DFT results

Calculations on rhombohedral SnMn2FeO6 (space group R3) with DFT-PBE (remark: not the ground state; doubtful) yield an E_f of -1.37 eV atom⁻¹.
Calculations on monoclinic As2SiTeO8 (space group Pm) with MS2 yield a calculated band-gap energy of 1.70 eV.
Calculations on trigonal Mo2W (space group P-3m1) (+3% uniaxial strain along [0001]) with PET-OMat-S (machine-learned potential) yield an elastic strain energy of 11.60 meV per atom and an applied uniaxial stress (σ > 0 for tension) of 7.513 GPa.
Calculations on La4BiSb3 (space group Pm-3m) (-0.75% uniaxial strain along [001]) with PBE+D3(BJ) yield a volume of 34.1 Å³/atom.
With DFT-PBEsol, we obtain for cubic RuSi2 (space group Fm-3m) an electronic DOS in a window of about ±0.2 eV centered on the Fermi energy of 0.746 states/eV per atom and a mean Fermi velocity ⟨vF⟩ of 5.586 10⁵ m/s.
With DFT-PBEsol, we obtain for Ni2In-type Rb2S (space group P63/mmc) (remark: without LO-TO splitting) a highest Γ-point phonon frequency of 173 cm^-1.
Calculations on orthorhombic Ru4LaGdSi4 (space group Cmmm) (+1% biaxial strain in the (010) plane) with MACE-MPA-0 (machine-learned potential) yield a volume of 17.7 Å³/atom.
Calculations on tetragonal AuFeV2 (space group P4/mmm) with PET-OMat-S (machine-learned potential) yield a lowest optical phonon frequency at Γ (imaginary shown as negative) of 122.4 cm^-1.